DFT results

Q: What does GGA-PBEsol give for BaSr₃Pt₈Ge₂Sb₆ (Fmm2, No. 42) (remark: doubtful: the cell and its end members may not have kept one structure)?
A: The energy relative to the composition-weighted average of Ba₂Pt₄GeSb₃ and Sr₂Pt₄GeSb₃ in their P4̄m2 forms is -0.034 meV/atom.